First-principles data

Ba2InSb2F in P212121, (100) surface by r²SCAN+rVV10 → surface energy 0.7 J/m2
(102)-oriented CdMgAgTlSe4 surface in I-4, #82 by DFT (r2SCAN) → surface energy 0.4 J/m2